Computed values

BLYP predicts that VZr$_{3}$C$_{4}$ in Cmmm (on the lattice of Zr3TaC4) has a DOS near E$_{F}$ (about ±0.2 eV) of 0.418 states/eV per atom.
HISS+SOC predicts that TiPTe in Immm (on the lattice of TiPSe) has a DOS near E$_{F}$ (about ±0.2 eV) of 0.072 states/eV per atom.
HSE06 predicts that Si$_{2}$CGe in P6$_{3}$mc (-2.25% biaxial strain in the (0001) plane) has a DOS near E$_{F}$ (about ±0.2 eV) of 0.156 states/eV per atom.
LDA predicts that RuAg in P4/mmm has a DOS near E$_{F}$ (about ±0.2 eV) of 1.304 states/eV per atom and an average band velocity magnitude at E$_{F}$ of 3.912 10⁵ m/s.